First-principles data

cubic GdPt4Cd [F-43m, #216]; DFT-r2SCAN; mass density: 16.01 g/cm³; energy above the lowest-energy combination of other phases: -71 meV per atom; cohesive energy of the solid: 5.51 eV atom⁻¹; electronic DOS g(EF): 0.33 per eV per atom
triclinic WTe2Cl6 [P-1, #2]; r2SCAN+U+rVV10; mass density: 4.33 g/cm³; energy above the lowest-energy combination of other phases: 41 meV per atom
orthorhombic AgPbCuMn2Te4 [Cmc2_1, #36]; DFT-r2SCAN; mass density: 6.20 g/cm³; energy above the lowest-energy combination of other phases: 88 meV per atom; cohesive energy of the solid: 3.11 eV atom⁻¹
SrIr2P2 [P3221]; DFT-r2SCAN; mass density: 9.54 g/cm³; cohesive energy of the solid: 5.60 eV atom⁻¹
rhombohedral NiPdF6 [R-3, #148]; DFT-r2SCAN; mass density: 4.98 g/cm³; energy above the lowest-energy combination of other phases: -71 meV per atom; cohesive energy of the solid: 3.54 eV atom⁻¹
trigonal RbAu3S2 [P-3m1, #164]; DFT-r2SCAN; mass density: 7.26 g/cm³; energy above the lowest-energy combination of other phases: -11 meV per atom; cohesive energy of the solid: 3.33 eV atom⁻¹
PrCo4B4 [P42/n]; DFT-PBE; mass density: 7.32 g/cm³; energy above the lowest-energy combination of other phases: -4 meV per atom; electronic DOS g(EF): 0.48 per eV per atom
tetragonal CaMnGa2Ge [P4/nmm, #129]; DFT-r2SCAN; mass density: 5.24 g/cm³; energy above the lowest-energy combination of other phases: -2 meV per atom; cohesive energy of the solid: 3.44 eV atom⁻¹; electronic DOS g(EF): 0.18 per eV per atom
tetragonal Cs2Cd3Te4 [P4_2/nnm, #134]; r2SCAN+rVV10; mass density: 5.49 g/cm³; energy above the lowest-energy combination of other phases: 19 meV per atom; cohesive energy of the solid: 2.58 eV atom⁻¹; vs experiment: Cs2Cd3Te4 (phase not stated): density 5.54 g/cm³
MgMoF6 [R-3]; r2SCAN+U; mass density: 3.66 g/cm³; energy above the lowest-energy combination of other phases: -35 meV per atom
trigonal Pt8Sb6Te2Cl3 [P-3m1, #164]; DFT-r2SCAN; mass density: 8.82 g/cm³; cohesive energy of the solid: 4.11 eV atom⁻¹; electronic DOS g(EF): 0.35 per eV per atom
trigonal KNaCrO4 [P-3, #147]; DFT-r2SCAN; mass density: 2.54 g/cm³; energy above the lowest-energy combination of other phases: 39 meV per atom; cohesive energy of the solid: 4.47 eV atom⁻¹
orthorhombic lithium digermanate [Ccc2, #37]; DFT-r2SCAN; mass density: 3.52 g/cm³; energy above the lowest-energy combination of other phases: 26 meV per atom; cohesive energy of the solid: 4.79 eV atom⁻¹
monoclinic K2MgZrS4 [P2/m, #10]; r2SCAN+rVV10; mass density: 2.93 g/cm³; energy above the lowest-energy combination of other phases: 1 meV per atom; cohesive energy of the solid: 4.47 eV atom⁻¹
orthorhombic Li2MnBr4 [Cmmm, #65]; r2SCAN+U+rVV10; mass density: 3.97 g/cm³; energy above the lowest-energy combination of other phases: 0 meV per atom
rhombohedral GaCr3O6 [R3, #146]; DFT-PBE; mass density: 5.40 g/cm³; energy above the lowest-energy combination of other phases: 32 meV per atom; cohesive energy of the solid: 5.28 eV atom⁻¹
orthorhombic Cs2SrCaTh2Cl14 [Cmcm, #63]; r2SCAN+rVV10; mass density: 3.88 g/cm³; cohesive energy of the solid: 4.46 eV atom⁻¹
monoclinic Fe3O5 [C2/c, #15]; DFT-r2SCAN; mass density: 5.10 g/cm³; cohesive energy of the solid: 5.07 eV atom⁻¹
Ti2WAl [Fm-3m]; DFT-r2SCAN; mass density: 8.00 g/cm³; energy above the lowest-energy combination of other phases: 21 meV per atom; cohesive energy of the solid: 5.50 eV atom⁻¹; electronic DOS g(EF): 0.73 per eV per atom
monoclinic CsLa2CuSe6 [C2/m, #12]; DFT-r2SCAN; mass density: 5.17 g/cm³; energy above the lowest-energy combination of other phases: -1 meV per atom; cohesive energy of the solid: 4.27 eV atom⁻¹
Ba3Fe2TiO9 [P63mc]; DFT-r2SCAN; mass density: 6.12 g/cm³; energy above the lowest-energy combination of other phases: 15 meV per atom; cohesive energy of the solid: 5.68 eV atom⁻¹
Sr(OH)2·H2O [Pm]; r2SCAN+rVV10; mass density: 3.06 g/cm³; energy above the lowest-energy combination of other phases: 31 meV per atom; cohesive energy of the solid: 4.13 eV atom⁻¹
wurtzite aluminum arsenide; DFT-r2SCAN; mass density: 3.70 g/cm³; energy above the lowest-energy combination of other phases: 6 meV per atom; cohesive energy of the solid: 3.85 eV atom⁻¹; vs experiment: AlAs (F-43m): cohesive energy 3.78 eV per atom (bulk 3D crystal); AlAs (zincblende, F-43m): density 3.76 g/cm³
orthorhombic CrThSe3 [Pnma, #62]; DFT-r2SCAN; mass density: 7.26 g/cm³; energy above the lowest-energy combination of other phases: 3 meV per atom; cohesive energy of the solid: 4.92 eV atom⁻¹
tetragonal Na2CdSbS4 [P-4, #81]; DFT-r2SCAN; mass density: 3.05 g/cm³; energy above the lowest-energy combination of other phases: 133 meV per atom; cohesive energy of the solid: 2.94 eV atom⁻¹
LaNi3Al6 [P6/mmm], no spin; DFT-r2SCAN; mass density: 5.10 g/cm³; cohesive energy of the solid: 4.35 eV atom⁻¹; electronic DOS g(EF): 0.515 per eV per atom
orthorhombic HgCdTe2 [Pbam, #55]; r2SCAN+rVV10; mass density: 6.98 g/cm³; cohesive energy of the solid: 2.09 eV atom⁻¹
orthorhombic CsHf2Se6 [Immm, #71]; r2SCAN+rVV10; mass density: 6.79 g/cm³; energy above the lowest-energy combination of other phases: 24 meV per atom; cohesive energy of the solid: 4.69 eV atom⁻¹; electronic DOS g(EF): 0.07 per eV per atom
Rb2GeSe3 [C2/m]; DFT-PBE; mass density: 3.62 g/cm³; energy above the lowest-energy combination of other phases: -28 meV per atom; cohesive energy of the solid: 3.07 eV atom⁻¹
tetragonal Fe2VAl [P4/mmm, #123]; DFT-PBEsol; mass density: 7.01 g/cm³; electronic DOS g(EF): 0.14 per eV per atom
orthorhombic Sr4MnO5 [Pmmm, #47]; DFT-r2SCAN; mass density: 5.14 g/cm³; energy above the lowest-energy combination of other phases: 17 meV per atom; cohesive energy of the solid: 5.23 eV atom⁻¹; electronic DOS g(EF): 0.07 per eV per atom
NdHg6As [P4/nmm]; DFT-r2SCAN; mass density: 10.94 g/cm³; energy above the lowest-energy combination of other phases: 63 meV per atom; electronic DOS g(EF): 0.28 per eV per atom